DFT results

Calculations on (cyclopentadienyl)tris(dimethylamido)hafnium adsorbed on a full inhibitor layer of bis(dimethylamino)dimethylsilane (bound by SiMe2(NMe2)2 → SiC6H17N2* + ½ H2; 1.9 per nm²), less one molecule per cell, on clean Ru(0001) (1.57 nm² cell) with r2SCAN+rVV10 yield a shortest distance from the molecule's C to the surface's Ru of 2.17 Å, a height of the precursor's Hf above the undisturbed layer's top heavy atom of -0.4 Å and a net Bader charge of the adsorbed molecule of -0.46 e.